Simulation summary

## SH,H-co-terminated Ge(100)-(2×1), one SH and one H per dimer, with same-side placement of every SH in the row, etch step (*Ge)2(*GeH)Ge(SH) + H2O(g) + H2O(g) → (*Ge)2(*GeH)Ge(OH) + H2O(g) + H2S(g) (H2O replacing SH, with a second H2O as the proton's relay), at a site where one Ge atom starts bonded to S at 2.26, Ge at 2.45, Ge at 2.46, Ge at 2.50 Å, 1.28 nm² cell
r2SCAN+rVV10 results
lower bound on the transition state's imaginary frequency: 441 cm-1

## ZnO, S_{O}-Va_{O} associate, net spin 0 μB at charge +2 and 1 μB at charge +1, in a metastable form at charge +1
HISS + one-dimensional multiphonon theory with HSE06 coupling results
remark: one charge is never the lowest (negative U); from an extrapolated curve; near or past the s-wave limit, so it only shows fast capture; such values missed their lab check badly, and real capture can be far faster
direct multiphonon capture cross-section at 300 K (electron capture at charge +2): 3.4e-12 cm²

## Zn(C2H5)2 adsorbed on Rh(111) precovered with 2.5 Me-amd per nm², 1.57 nm² cell, Me-amd: N,N'-dimethylacetamidinate
r2SCAN+rVV10//rev-vdW-DF2 results
remark: the same calculation in rev-vdW-DF2 missed its lab check on clean surfaces; it may split as it lands; the slab's lower magnetic state isn't used
adsorption energy (negative if bound): -1.32 eV

## Hf (P6_3/mmc, no. 194), vacancy-mediated migration of silicon, on Hf's site, paired with a vacancy of Hf
DFT-r2SCAN results
remark: this method missed its lab check on differences between solutes
activation energy of diffusion with equilibrium vacancies: 3.43 eV
activation energy of diffusion at a fixed vacancy concentration: 0.91 eV

## sphalerite (ZnS), Ag_{Zn}, in its lowest form at each charge
DD-r2SCAN results
remark: not checked against measurements
transition level above valence band (0/-1): 0.80 eV
pressure coefficient of the transition level's height above the valence band (0/-1): 3 meV/GPa
pressure coefficient of the transition level's depth below the conduction band (0/-1): 58 meV/GPa
experiment: ZnS (phase not stated): defect level above the valence band 720 meV (for Ag, acceptor)

## the reaction SiH4* + F* → SiH3* + HF* on Si-terminated ZrSi2(021) (axes c < a < b)
optB88-vdW//rev-vdW-DF2 results
remark: not checked against measurements
reaction energy (each species adsorbed separately): 0.37 eV

## non-crystalline InGaZnO4, hydroxyl's O at interstitial H (charge -1; with two electrons trapped on metals)
LAK on r2SCAN geometries results
remark: such values missed their lab check; a learned potential made the glass; some sites may ionize in a larger cell; some sites aren't minima in HSE06; most sites include a lasting rearrangement of the glass; most sites are probably less stable than at charge +1
size of the quadrupole coupling C_Q of ¹⁷O (mean over 64 sites): 5.85 MHz
size of the quadrupole coupling C_Q of ¹⁷O (lowest of 64 sites): 4.08 MHz
size of the quadrupole coupling C_Q of ¹⁷O (highest of 64 sites): 7.77 MHz
scatter (1σ) of the size of the quadrupole coupling C_Q of ¹⁷O (over 64 sites): 0.83 MHz
size of the quadrupole coupling C_Q of ¹⁷O (mean over the 5 sites where it's bonded to 2 Ga): 6.22 MHz

## ZrB2 (P6/mmm, no. 191), C_{i}, under 1 bar each of CH4 and H2, if no compound forms
PBEsol on rescaled r2SCAN geometries results
remark: not checked against measurements
log10 of the solubility in C atoms per host atom (100 °C): -69.3
log10 of the solubility in C atoms per host atom (400 °C): -36.2
log10 of the solubility in C atoms per host atom (800 °C): -20.6

## amorphous In-Ga-Zn oxide (In:Ga:Zn = 1:1:4), O atom (neighbours Zn at 1.90 Å (which has 4 O), Zn at 1.95 Å (4 O), Zn at 1.95 Å (3 O), Zn at 2.11 Å (4 O); 3.54 Å from the defect) at an O vacancy (charge +1; the missing O was bonded to 4 Zn; nearest metals Zn at 1.8 Å, Zn at 2.1 Å, Zn at 3.1 Å, Zn at 3.2 Å and In at 3.4 Å)
HSE06 on r2SCAN geometries results
remark: a learned potential made the glass; it may ionize in a larger cell; this form is never the stable one in HSE06
net s spin on the atom (in its PAW sphere): 0.005 electrons
net p spin on the atom (in its PAW sphere): 0.042 electrons

## C vacancy with added 3 H near the interface of SiO2 on the polar faces of 4H-SiC, 3.8 Å into the 4H-SiC from interface 1, the Si face, (0001), of 4H-SiC against SiO2
DFT-HSE06 results
remark: one site in one model; not checked against measurements
binding energy (positive if bound) relative to 3 free H atoms (Fermi level at the CBM of 4H-SiC): 6.76 eV

## amorphous InGaZnO_x (In/Ga/Zn molar ratio 2/1/2), O atom (bonded to 1 In and 3 Zn; 3.34 Å from the defect) at interstitial H (charge +1; as a hydroxyl; nearest metals Zn at 2.5 Å, Zn at 2.6 Å, In at 2.8 Å, In at 2.8 Å and In at 3.2 Å)
LAK on r2SCAN geometries results
remark: such values missed their lab check; a learned potential made the glass; includes a lasting rearrangement of the glass
quadrupole coupling C_Q of ¹⁷O: -2.72 MHz

## (0001) face of α-quartz (SiO2) carrying 9.7 geminal silanol groups per square nanometre, ordered monolayer of the aminosilane C15H36N2Si (O-H* + R-SiMe2(NMe2) → O-SiMe2R* + HNMe2, R = 11-aminoundecyl), 3.25 molecules per nm², 2 per cell
rev-vdW-DF2 results
remark: this kind of calculation missed its lab check
monolayer thickness (from the uncoated surface's top atom to the molecules', not counting H): 11.5 Å

## amorphous Ga-Zn oxide (Ga:Zn = 2:1), O atom (neighbours Ga at 1.86 Å (which has 4 O), Zn at 2.03 Å (4 O), Zn at 2.05 Å (4 O), Zn at 2.11 Å (5 O)), defect-free, quenched sample 5, 1 eV broadening, energy scale calibrated to ZnO's measured peak
r2SCAN with half a core hole results
remark: such values missed their lab check; a learned potential made the glass
onset of the O K-edge absorption (where the cross-section reaches 0.25 Mb): 532.41 eV
centroid of the O K-edge absorption (over 528 to 548 eV): 539.04 eV
peak energy of the O K-edge absorption (1st of 2 peaks): 535.3 eV
peak energy of the O K-edge absorption (2nd of 2 peaks): 538.4 eV

## MgO, Zr_{Mg}, charge +1, 1 unpaired electron, no free-carrier scattering, 1e20 defects/cm³
PBEsol (partly with r2SCAN force constants) + T-matrix and Boltzmann transport results
remark: the same calculation in r2SCAN missed its lab check on dopants that give free carriers; leaves out scattering by the defect's spin or reorientation; sensitive to a small gap between the defect's levels
lattice thermal conductivity at 300 K (with only the defect's mass change): 44.8 W/(m K)

## vacancy-compensated Sc-doped Zn0.67Mg0.33O in the layered hexagonal phase, kept flat, with 12.5% Sc and 6.25% vacancies per cation site, stress-free, one quasi-random Zn23Mg16Sc6O48 cell
HSE06 on r2SCAN+rVV10 geometries results
remark: not checked against measurements
highest filled level relative to the wurtzite phase's (aligned at the anions): 0.14 eV
lowest empty level relative to the wurtzite phase's (aligned at the anions): 0.09 eV

## amorphous Al2O3 on amorphous InGaZn4O7, O vacancy with added N (charge +4; spin moment 1 μB; 1.7 Å into the amorphous InGaZn4O7 from the interface; nearest its centre are N at 0.0 Å, O at 1.3 Å and O at 1.3 Å) in a stack
PBEsol on HSE06 geometries results
remark: atoms' shifts narrowly missed their lab check; one small model of the interface; includes a wider rearrangement of the stack; atoms move off their sites
initial-state O 1s binding-energy shift caused by the defect (one atom 3.5 Å from the defect's centre, the lower in value of 2 sorts there): -0.47 eV
initial-state O 1s binding-energy shift caused by the defect (one atom 3.5 Å from the defect's centre, the higher in value of 2 sorts there): 0.88 eV
initial-state O 1s binding-energy shift caused by the defect (one atom 3.6 Å from the defect's centre): 0.66 eV
initial-state Zn 2p binding-energy shift caused by the defect (one atom 3.7 Å from the defect's centre): 1.05 eV

## gaseous Pt(O2CH)2, name: bis(formato)platinum
CCSD(T)//ωB97X-D3(BJ) results
remark: not checked against measurements
vertical ionization energy: 9.59 eV
adiabatic ionization energy: 9.43 eV
vertical electron affinity: 0.33 eV
adiabatic electron affinity (the anion is rearranged): 1.80 eV
anion vertical detachment energy (the anion is rearranged): 3.88 eV

## (111) face of bare iridium, ordered monolayer of the thiol C11H25NS (R-SH → RS* + ½ H2, R = 11-aminoundecyl), 5.24 molecules per nm², 1 per cell
optB88-vdW on rev-vdW-DF2 geometries results
remark: not checked against measurements; a thicker slab probably binds a little more strongly
reaction energy per molecule (from the uncoated surface and the gas, negative if favourable): -2.83 eV

## 5-coordinated surface site of GaF3 (01-12), reaction Ga* + 3 F* + 2 CH3CN(g) → Ga vacancy + GaF3(CH3CN)2(g) at a top Ga atom (originally bonded to 5 F), 2.01 nm² cell
rev-vdW-DF2//r2SCAN+rVV10 results
remark: not checked against measurements
overall reaction energy per atom removed: 2.30 eV

## the reaction CH3CH2OH* → CH3CHOH* + H* on Ru(0001) precovered with 9.8 CO per nm², 1.02 nm² cell
r2SCAN+rVV10//rev-vdW-DF2 results
remark: not checked against measurements; includes a transfer of charge that depends on the cell, and is probably overstated
reaction energy (each species adsorbed separately): 0.36 eV

## amorphous In-Ga-Zn oxide (In:Ga:Zn = 2:1:3), O atom (bonded to 1 In and 2 Zn; to 2 In and 2 Zn without the defect; 3.00 Å from the defect) at an O vacancy holding one H (charge +1; as H on metal; the missing O was bonded to 1 Ga and 3 Zn; nearest metals Zn at 1.8 Å, Zn at 2.0 Å, Zn at 2.3 Å, Ga at 2.9 Å and Zn at 3.4 Å)
DFT-r2SCAN results
remark: such values missed their lab check; a learned potential made the glass
quadrupole coupling C_Q of ¹⁷O: 2.78 MHz
field-gradient asymmetry η: 0.03

## SiO2 on InGaZnO4 (both amorphous), added N atom (bonded to 1 Si at 1.70 Å, 2 Zn at 1.95 to 2.20 Å and 1 In at 2.13 Å; 0.3 Å into the amorphous InGaZnO4 from the interface) at an O vacancy with 2 N in place of 2 O beside it (charge 0; 1.0 Å into the amorphous InGaZnO4 from the interface) in a stack
HSE06 ΔSCF results
remark: atoms' shifts narrowly missed their lab check; one small model of the interface; includes a wider rearrangement of the stack
core-level N 1s binding energy (from the valence band maximum of amorphous InGaZnO4, calibrated to one measured line): 393.66 eV

## alpha-Al2O3 (R-3c), C on Al's site, charge -1, no free-carrier scattering, 1e20 defects/cm³, 300 K, relaxation-time approximation
HSE06 (partly with r2SCAN force constants) + T-matrix and Boltzmann transport results
remark: the same calculation in r2SCAN missed its lab check on dopants that give free carriers; the defect's scattering is probably a little low
phonon frequency (below which 50% of the heat is carried): 3.9 THz
phonon mean free path (below which 50% of the heat is carried): 59 nm

## oxidation of the Si-H bond of Si(OH)-H on an edge of an H-saturated ten-atom Si cage, a cluster model of the (100) silicon face, by H2O2 in aqueous HF, 3 further explicit waters, etchant at 1 mol/L, its parts already together, an alternative to the lowest path found, one-step oxidation
ωB97M-V/C-PCM//B3LYP-D4 results
remark: this method missed its lab check; probably too high, as this functional overestimates saddles with a long O-O bond
Gibbs energy barrier at 25 °C (largest rise from the reactants or any minimum reached first): 137.6 kJ/mol

## diffusion of the interstitial O along the Σ5 (310)[001] symmetric tilt grain boundary in θ-CuAl2
DFT-PBEsol results
remark: not checked against measurements
segregation energy from the same defect in bulk CuAl2 (negative if bound): -0.17 eV

## ordered Hf0.5Zr0.5O2 (Pc, no. 7), La_{Hf}-W_{Hf} associate, an ordered alloy, in its lowest form at each charge
DFT-r2SCAN results
remark: not checked against measurements
relaxation volume (charge 0): 10.6 Å³

## gas-phase dissociation ZrCl3(hmds) → ZrCl2(hmds) + Cl, hmds: bis(trimethylsilyl)amido
B2GP-PLYP-D3(BJ)//ωB97X-D3(BJ) results
remark: not checked against measurements
bond dissociation energy at 0 K: 5.06 eV

## clean (101)-oriented anatase-type TiO2 surface, F atom (bonded to Xe) of intact adsorbed XeF2, coverage 0.86 per nm²
r2SCAN ΔSCF on r2SCAN+rVV10 geometries results
remark: not checked against measurements; at best metastable, as a reacted form is lower
initial-state part of the F 1s shift (relative to F bonded to Xe in gaseous XeF2): 1.25 eV

## RuCp2 adsorbed on GaN(0001), with H on three in four of the top Ga atoms, coverage 0.95 per nm², intact
HSE06-D3//r2SCAN+rVV10 results
remark: not checked against measurements; the slab has an unscreened polarization field; a bond of the surface opens
adsorption energy (negative if bound): -0.99 eV

## amorphous In-Ga-Zn oxide (In:Ga:Zn = 1:4:1), Ga atom (bonded to 5 O at 1.87 to 2.02 Å), defect-free, quenched sample 6
LAK on r2SCAN geometries results
remark: such values missed their lab check; a learned potential made the glass
quadrupole coupling C_Q of ⁷¹Ga: -14.6 MHz

## β-Si3N4(0001) with 6.0 NH2 and 6.0 NH per nm², band of the Si-N stretch of NH2 bonded to Si (mixed with the motion of the slab's own bonds; the higher in wavenumber of 2 such; 2 modes per cell) at the reacting site before the step N-H* + N-Hf(NH2)3* → (N)2Hf(NH2)2* + NH3 (earlier: HfCl4 binds at N-H and loses Cl as HCl, then NH3 replaces the grafted group's Cl with NH2, releasing HCl (three times)), 1.5 nm² cell
rev-vdW-DF2 results
mean length of the stretching bonds: 1.734 Å

## gas-phase abstraction Rh(EtCp)(CO)2 + O → Rh(cyclo[C(CH2CH2)CHCHCHCH])(CO)2 + OH
transition-state theory with Eckart tunneling on PBE0-D3(BJ)//ωB97X-D3(BJ) results
remark: not checked against measurements; overstated, as the saddle lies below the reactants
log10 of the rate constant in cm³ molecule⁻¹ s⁻¹ (100 °C, high-pressure limit): -9.3
log10 of the rate constant in cm³ molecule⁻¹ s⁻¹ (200 °C, high-pressure limit): -9.4
log10 of the rate constant in cm³ molecule⁻¹ s⁻¹ (300 °C, high-pressure limit): -9.8
log10 of the rate constant in cm³ molecule⁻¹ s⁻¹ (400 °C, high-pressure limit): -10.0